Simulation summary

| formula | symmetry | method | remark | enthalpy of formation [eV atom⁻¹] |
|---|---|---|---|---|
| orthorhombic AgTeCl3F3 | Fmm2 | HSE | doubtful: it includes the strain energy of another functional's geometry | -1.11 |